Simulation summary

At the r²SCAN level, ordered Cd₀.₇₅Zn₀.₂₅O (No. 65) shows a net moment of 0.00 μB/atom.
At the r²SCAN+rVV10 level, Ba₂CeAg₂S₅ (No. 12) shows a net moment of 0.00 μB/atom.
At the r²SCAN level, In6WO12 (R-3) shows a net moment of 0.00 μB/atom.
According to r²SCAN, In₈S (No. 139) has a net moment of 0.00 μB/atom.
According to r²SCAN, YTiP (No. 129) has a net moment of 0.18 μB/atom.
At the r²SCANh level, α-La₂W₂O₉ shows a net moment of 0.00 μB/atom.
At the r²SCAN level, InSnO₃ (No. 162) shows a net moment of 0.00 μB/atom.
According to r²SCAN0, BaSr₂O₃ (No. 164) has a net moment of 0.00 μB/atom.